First-principles data

| Compound | Space group | Case | Functional | Remark | Result |
|---|---|---|---|---|---|
| CsNaPo | P4/nmm, #129 | - | LDA | - | elastic stiffness constant C13 14.08 GPa; elastic stiffness constant C33 25.22 GPa; elastic stiffness constant C44 5.28 GPa; ν_VRH 0.315; aggregate compressional wave velocity V_P 2.328 km/s; isotropic aggregate V_S 1.211 km/s |
| LiMn₃S₄F₂ | P3̄m1, #164 | Se-on-S substitution (3-fold site), 1-in-12 replacement | r2SCAN+rVV10 | doubtful: it includes the strain energy of another functional's geometry | energy of substitution 0.29 eV |
| TiTa2NbC4 | P4mm | - | PET-OMAD-S (machine-learned potential) | - | elastic stiffness constant C44 121.8 GPa; ν_VRH 0.263; aggregate compressional wave velocity V_P 6.872 km/s; isotropic aggregate V_S 3.899 km/s; Debye temperature (elastic) 585.2 K |
| HfZr2Ti2N5 | I4mm | (110) surface, 6.6 Å film | r2SCAN | doubtful: it includes the strain energy of another functional's geometry | surface energy per unit area 1.45 J/m² |
| Sr₂Zn₄AlGe₃ | P4̄m2, #115 | - | AM05 | - | DOS within ~0.4 eV of E_F 0.231 states/eV per atom |
| YPt2Al3 | P-3m1 | Sn substituting for Al, 1 in 27 | r2SCAN | - | energy of substitution 1.12 eV |
| GeO | Imm2, #44 | 2D sheet, 1 monolayer | r2SCAN+rVV10 | - | average nearest-neighbor distance 1.933 Å; thickness t measured between outermost atomic centres 2.310 Å; unit-cell edge length a 2.956 Å; b lattice parameter 4.191 Å |
| Zr₂VAl₃ | R3̄m, #166 | Ge-on-Al substitution, 1-in-12 replacement | MACE-MPA-0 (machine-learned potential) | - | energy of substitution -0.35 eV |
| ScAl2B3N6 | P31m | - | vdW-DF3-opt2 | doubtful | hole conductivity effective mass (directional harmonic mean) 2.213 m₀ |
| KTcCl₃ | Cc, #9 | Se-on-Cl substitution (site 1 of 6), 1-in-24 replacement | r2SCAN | - | energy of substitution 1.28 eV |
| Zr₆V₅BiC₂ | Cm, #8 | close dopant pair | optB88-vdW | doubtful: it includes the strain energy of another functional's geometry | binding energy E_b of the defect pair (negative for attraction) -0.056 eV |
| PbBPO₅ | P3₁21, #152 | neutral P self-interstitial, 24-atom host supercell, chemical potentials taken from the elemental phases | r2SCAN | - | formation energy E_f 4.43 eV |
| Rb₂K₂Mg₄BiSb₃ | I4mm, #107 | - | r2SCAN | - | bulk modulus 23 GPa |
| RuIn₂ | P4/mmm, #123 | Mg-on-In substitution, 1-in-16 replacement | vdW-DF3-opt2 | - | DOS within ~0.4 eV of E_F 0.485 states/eV per atom |
| Nb₉Bi₂S₁₆ | C2/m, #12 | far configuration | rMS-RPBEl | doubtful: it includes the strain energy of another functional's geometry | binding energy E_b of the defect pair (negative for attraction) 0.248 eV |
| WRuB4 | P-6m2 | Hf substituting for W, 1 in 4 | PBEsol | - | energy of substitution 1.04 eV |
| (100)-oriented Mg₂CdZn₂Te₅ surface | I4̄m2, #119 | d_slab = 6.7 Å | AM05 | - | ionisation energy 5.20 eV |
| (101̄0)-oriented FeNi₂ surface | P6̄2m, #189 | d_slab = 11.7 Å | EAM (force field) | - | surface energy per unit area 1.51 J/m² |
| Mg₃V₂O₈ | Cmce, #64 | Bi-on-Mg substitution (site 2 of 2), 1-in-6 replacement | r2SCAN | - | net spin magnetisation per cell 1 Bohr magnetons; maximum local spin moment 0.413 Bohr magnetons |
| Sc5SeS5 | C2/m | (100) surface, 10.9 Å film | r2SCAN+SOC | doubtful: it includes the strain energy of another functional's geometry | surface energy per unit area 1.54 J/m² |
| Pt₃Ag₂ | I4/mmm, #139 | - | r2SCAN | - | atomic volume 16.0 A^3/atom |
| V₃Se₂S₂ | Cm, #8 | - | r2SCAN | - | atomic volume 16.9 A^3/atom |
| (110)-oriented IrNiCu₄ surface | P4/mmm, #123 | d_slab = 9.2 Å | HSE06 | - | DOS within ~0.2 eV of E_F 0.614 states/eV per atom |
| CaNi₂O₅ | Pmmn, #59 | Pt-on-Ni substitution, 1-in-8 replacement | HISS | doubtful: the cell isn't fully relaxed | DOS within ~0.4 eV of E_F 0.000 states/eV per atom; net spin magnetisation per cell 6 Bohr magnetons; maximum local spin moment 0.887 Bohr magnetons |
| Hf₃WC₄ | C2/m, #12 | - | r2SCAN-L | doubtful: it includes the strain energy of another functional's geometry | formation enthalpy -0.84 eV atom⁻¹ |
| HfZrSSe₃ | Cm, #8 | - | PET-MAD-S 1.6+D3(BJ) (machine-learned potential) | - | Voigt–Reuss–Hill shear modulus 22.76 GPa; polycrystalline Young's modulus (Hill) 56.08 GPa; ν_VRH 0.232 |
| Ba₃LaRuZnO₈ | Amm2, #38 | - | PBEsol | - | maximum local spin moment 1.410 Bohr magnetons; hole conductivity effective mass (directional harmonic mean) 3.288 m₀ |
| Hg₄S₂SeTe | Pmm2, #25 | Cl-on-Se substitution, 1-in-4 replacement | r2SCAN+SOC | doubtful: it includes the strain energy of another functional's geometry | energy of substitution -0.21 eV |
| CaYAgCu | F4̄3m, #216 | neutral Ag-on-Ca antisite, 32-atom host supercell, chemical potentials taken from the elemental phases | HSE06 | doubtful: it includes the strain energy of another functional's geometry | formation energy E_f 0.37 eV |
| (010)-oriented BiMnSe₃ surface | P2₁/m, #11 | d_slab = 5.5 Å | PBEsol | - | DOS within ~0.2 eV of E_F 0.417 states/eV per atom; spin polarisation near the Fermi level -5.62 %; maximum local spin moment 3.188 Bohr magnetons |
| ZrNiB₄ | Cmmm, #65 | Co-on-Ni substitution, 1-in-4 replacement | r2SCAN+rVV10 | - | energy of substitution -0.25 eV |
| Bi₂SbTe | R3̄m, #166 | - | PET-MAD-S 1.6 (machine-learned potential) | doubtful: it relaxed to a cell whose proportions differ from the given one's by over 8% | bulk modulus 57 GPa |